Simulation summary

the reaction HCHO* → CH2* + O* on Ru(0001) precovered with 1.3 dmpd per nm², 1.59 nm² cell, dmpd: 2,4-dimethylpentadienyl
functional: r²SCAN+rVV10//rev-vdW-DF2
remark: the same calculation in rev-vdW-DF2 missed its lab check on clean surfaces' barriers; the clean surface's cell may differ in width
change in transition-state energy from the clean surface, with both energies relative to the gas: 0.17 eV

H2* → 2 H* on C6H6-precovered Mo(321) (1.8 C6H6/nm²), slab area 1.67 × 10⁻¹⁴ cm² per cell
functional: r²SCAN+rVV10//rev-vdW-DF2
remark: the same calculation in rev-vdW-DF2 missed its lab check on clean surfaces' barriers; the clean surface's cell may differ in width
change in transition-state energy from the clean surface, with both energies relative to the gas: 0.15 eV

SiH3Cl* → SiH2Cl* + H* step on Co/Si-terminated CoSi(100) carrying 1.3 preadsorbed N,N'-diisopropylacetamidinate (iPr-amd) ligands per nm², 1.56 nm² cell, iPr-amd: N,N'-diisopropylacetamidinate
functional: r²SCAN+rVV10//rev-vdW-DF2
remark: the same calculation in rev-vdW-DF2 missed its lab check on clean surfaces' barriers; the slab's lower magnetic state isn't used; the clean surface's value is doubtful; the clean surface's cell may differ in width
change in transition-state energy from the clean surface, with both energies relative to the gas: -0.18 eV

the reaction Ir(acac)3* → Ir(acac)2* + acac* on Ir(211) precovered with 5.5 CH3 per nm², 1.82 nm² cell, acac: acetylacetonate
functional: r²SCAN+rVV10//rev-vdW-DF2
remark: the same calculation in rev-vdW-DF2 missed its lab check on clean surfaces' barriers; the clean surface's value is doubtful
change in transition-state energy from the clean surface, with both energies relative to the gas: 3.59 eV